DFT results

| compound | space group | theory | density [g/cm³] | energy above competing phases [meV/atom] | cohesive energy [eV/atom] |
|---|---|---|---|---|---|
| BaLaMgRuO6 | Pc | DFT (r2SCAN) | 6.50 | 14 | 5.76 |